Computed values

Q: What does harmonic transition-state theory on rev-vdW-DF2 give for the dissociation of adsorbed MoO(NH3) into adsorbed Mo(NH3) and O on Mo/N-terminated β-Mo2N(001) (remark: this method missed its lab check on barriers)?
A: The log10 of the forward rate constant in s⁻¹ (200 °C) is 0.7, the log10 of the forward rate constant in s⁻¹ (300 °C) is 3.0, the log10 of the forward rate constant in s⁻¹ (400 °C) is 4.5 and the log10 of the backward rate constant in s⁻¹ (300 °C, per site at unit coverages) is 8.8.

Task: estimate the harmonic transition-state theory on RPBE//rev-vdW-DF2 result for the carbon-depositing step CH2C(O)CHC(C)O* → CH2C(O)CHCO* + C* on the (10-11) face of ruthenium.
Answer: log10 of the forward rate constant in s⁻¹ (200 °C) 4.0, log10 of the forward rate constant in s⁻¹ (300 °C) 5.8, log10 of the forward rate constant in s⁻¹ (400 °C) 7.0 and log10 of the backward rate constant in s⁻¹ (300 °C, per site at unit coverages) -2.3

Task: estimate the harmonic transition-state theory on r2SCAN+rVV10//rev-vdW-DF2 result for Zn–I bond scission of ZnI* to Zn* + I* over Mo(110) (remark: the same calculation in rev-vdW-DF2 missed its lab check on barriers; a bond is so stretched that an adsorbate may be little more than its pieces; the path may rise further; the barrier may be far too high, as the path may not begin at the reactant's lowest pose; the path may not begin at the reactant's pose; only an estimate, as no saddle converged).
Answer: log10 of the forward rate constant in s⁻¹ (200 °C) 2.7, log10 of the forward rate constant in s⁻¹ (300 °C) 4.3 and log10 of the forward rate constant in s⁻¹ (400 °C) 5.5

Task: estimate the harmonic transition-state theory on rev-vdW-DF2 result for the carbon-depositing step CCHCHCHCC* → CCHCHCHC* + C* on the (111) face of iridium (remark: this method missed its lab check on barriers).
Answer: log10 of the forward rate constant in s⁻¹ (200 °C) 4.0, log10 of the forward rate constant in s⁻¹ (300 °C) 5.6, log10 of the forward rate constant in s⁻¹ (400 °C) 6.7 and log10 of the backward rate constant in s⁻¹ (300 °C, per site at unit coverages) 0.1

Task: estimate the harmonic transition-state theory on rev-vdW-DF2 result for acac(ads) → CH3CCHC(CH3)O(ads) + O(ads) on NiAl(110) with mixed Al/Ni termination (acac: acetylacetonate) (remark: this method missed its lab check on barriers).
Answer: log10 of the forward rate constant in s⁻¹ (200 °C) 5.8, log10 of the forward rate constant in s⁻¹ (300 °C) 6.7, log10 of the forward rate constant in s⁻¹ (400 °C) 7.4 and log10 of the backward rate constant in s⁻¹ (300 °C, per site at unit coverages) 7.2

Task: estimate the harmonic transition-state theory on optB88-vdW//rev-vdW-DF2 result for the reaction Cu(dmap)2* + H* → Cu(dmap)* + Hdmap* on Al-terminated θ-CuAl2(001) (Hdmap: 1-dimethylamino-2-propanol, dmap: 1-dimethylamino-2-propoxide) (remark: the same calculation in rev-vdW-DF2 missed its lab check on barriers; an earlier saddle may be higher).
Answer: log10 of the forward rate constant in s⁻¹ (200 °C, per site at unit coverages) -2.2, log10 of the forward rate constant in s⁻¹ (300 °C, per site at unit coverages) 0.4, log10 of the forward rate constant in s⁻¹ (400 °C, per site at unit coverages) 2.3 and log10 of the backward rate constant in s⁻¹ (300 °C, per site at unit coverages) 4.6

Task: estimate the harmonic transition-state theory on RPBE//rev-vdW-DF2 result for the reaction MoO2Br2* + SiH3* → MoO2Br* + SiH3Br* on Si-terminated hexagonal MoSi2(10-11).
Answer: log10 of the forward rate constant in s⁻¹ (200 °C, per site at unit coverages) -2.8, log10 of the forward rate constant in s⁻¹ (300 °C, per site at unit coverages) -0.1, log10 of the forward rate constant in s⁻¹ (400 °C, per site at unit coverages) 1.8 and log10 of the backward rate constant in s⁻¹ (300 °C, per site at unit coverages) 0.7

Task: estimate the harmonic transition-state theory on RPBE//rev-vdW-DF2 result for cyclo[CCHCHCHCH]* + * → cyclo[CCCHCHCH]* + H* on IrAl(110) (Al/Ir-terminated).
Answer: log10 of the forward rate constant in s⁻¹ (200 °C) 9.0, log10 of the forward rate constant in s⁻¹ (300 °C) 9.7, log10 of the forward rate constant in s⁻¹ (400 °C) 10.2 and log10 of the backward rate constant in s⁻¹ (300 °C, per site at unit coverages) 5.1

Task: estimate the harmonic transition-state theory on RPBE//rev-vdW-DF2 result for the reaction Ta(NH2)Cp(CO)* → TaCp(CO)* + NH2* on N-terminated ε-TaN(10-11).
Answer: log10 of the forward rate constant in s⁻¹ (200 °C) 6.3, log10 of the forward rate constant in s⁻¹ (300 °C) 7.6, log10 of the forward rate constant in s⁻¹ (400 °C) 8.5 and log10 of the backward rate constant in s⁻¹ (300 °C, per site at unit coverages) 1.4

Q: What does harmonic transition-state theory on optB88-vdW//rev-vdW-DF2 give for surface decomposition of CH3CHCH* to CH2CHCH* + H* on the Si termination of TaSi2(10-12) (remark: the same calculation in rev-vdW-DF2 missed its lab check on barriers)?
A: The log10 of the forward rate constant in s⁻¹ (200 °C) is -1.0, the log10 of the forward rate constant in s⁻¹ (300 °C) is 1.3, the log10 of the forward rate constant in s⁻¹ (400 °C) is 2.9 and the log10 of the backward rate constant in s⁻¹ (300 °C, per site at unit coverages) is 2.3.

Task: estimate the harmonic transition-state theory on rev-vdW-DF2 result for the reaction Rh(acac)* + O* → Rh(CH3C(O)CHC(CH2)O)* + OH* on Rh(211) (acac: acetylacetonate) (remark: this method missed its lab check on barriers).
Answer: log10 of the forward rate constant in s⁻¹ (200 °C, per site at unit coverages) 2.3, log10 of the forward rate constant in s⁻¹ (300 °C, per site at unit coverages) 4.0, log10 of the forward rate constant in s⁻¹ (400 °C, per site at unit coverages) 5.2 and log10 of the backward rate constant in s⁻¹ (300 °C, per site at unit coverages) -1.3

Task: estimate the harmonic transition-state theory on RPBE//rev-vdW-DF2 result for SiF3CH3(ads) → CH3(ads) + SiF3(ads) on C49-TiSi2(021) (Si termination, a < c < b).
Answer: log10 of the forward rate constant in s⁻¹ (200 °C) -12.7, log10 of the forward rate constant in s⁻¹ (300 °C) -8.5, log10 of the forward rate constant in s⁻¹ (400 °C) -5.5, log10 of the backward rate constant in s⁻¹ (300 °C, per site at unit coverages) -8.5 and log10 of the reaction probability per collision from the gas (300 °C) -24.9

Q: What does harmonic transition-state theory on optB88-vdW//rev-vdW-DF2 give for decomposition of adsorbed Al(C2H5)Cl2 to adsorbed AlCl2 and adsorbed C2H5 on Al/Co-terminated CoAl(110) (remark: the same calculation in rev-vdW-DF2 missed its lab check on barriers)?
A: The log10 of the forward rate constant in s⁻¹ (200 °C) is 6.5, the log10 of the forward rate constant in s⁻¹ (300 °C) is 7.5, the log10 of the forward rate constant in s⁻¹ (400 °C) is 8.1, the log10 of the backward rate constant in s⁻¹ (300 °C, per site at unit coverages) is 6.6 and the log10 of the reaction probability per collision from the gas (300 °C) is 0.0.

Q: What does harmonic transition-state theory on rev-vdW-DF2 give for the dissociation of adsorbed SiF2I into adsorbed SiF2 and adsorbed I on the Ru/Si-terminated (110) surface of CsCl-type RuSi (remark: this method missed its lab check on barriers)?
A: The log10 of the forward rate constant in s⁻¹ (200 °C) is 10.3, the log10 of the forward rate constant in s⁻¹ (300 °C) is 10.7, the log10 of the forward rate constant in s⁻¹ (400 °C) is 11.0 and the log10 of the backward rate constant in s⁻¹ (300 °C, per site at unit coverages) is 9.4.

Q: What does harmonic transition-state theory on RPBE//rev-vdW-DF2 give for the decomposition of the NbBr adsorbate to Nb and Br adatoms on silicon-terminated NbSi2(10-12)?
A: The log10 of the forward rate constant in s⁻¹ (200 °C) is -0.4, the log10 of the forward rate constant in s⁻¹ (300 °C) is 1.8 and the log10 of the forward rate constant in s⁻¹ (400 °C) is 3.4.

Task: estimate the harmonic transition-state theory on r2SCAN+rVV10//rev-vdW-DF2 result for surface decomposition of PH2* to PH* + H* on the Al termination of RuAl(100) (remark: the same calculation in rev-vdW-DF2 missed its lab check on barriers; the saddle has no imaginary mode on a rigid slab).
Answer: log10 of the forward rate constant in s⁻¹ (200 °C) 8.4, log10 of the forward rate constant in s⁻¹ (300 °C) 9.1, log10 of the forward rate constant in s⁻¹ (400 °C) 9.7 and log10 of the backward rate constant in s⁻¹ (300 °C, per site at unit coverages) 9.2